Calculated properties

When a nearest-neighbor N_{i}–O_{i} pair in diamond cubic silicon (charge 0, spin 1/2, about Cs symmetry, nucleus: Si with 1 O at 1.64 Å, 1 N at 1.74 Å and 2 Si at 2.32 to 2.33 Å, 2.94 Å from the atom with the most spin) is calculated with HSE06 (remark: this charge is never the stable one), the atomic spin population (Voronoi partitioning) is 0.013 electrons, the s-orbital spin population in the atom's PAW sphere is 0.003 electrons and the PAW-sphere p spin population of the atom is 0.006 electrons.
We ran LAK on r²SCAN geometries on an H atom (of a hydroxyl; nearest O at 0.983 and 1.78 Å; its O has Ga at 1.88 Å (which has 4 O), Zn at 2.27 Å (5 O)) at interstitial H (charge -1; as a hydroxyl; nearest metals Zn at 2.2 Å, Ga at 2.4 Å, Ga at 2.6 Å, In at 2.7 Å and Ga at 3.1 Å) in amorphous InGaZnO4 (remark: such values missed their lab check, which had only other elements; a learned potential made the glass; the structure isn't a minimum in HSE06; metals trap two of the electrons, and in HSE06 such forms are almost never as stable as charge +1; includes a lasting rearrangement of the glass) and found that its C_Q (e²qQ/h) of ²H is 0.238 MHz and its quadrupolar asymmetry parameter ηQ is 0.10.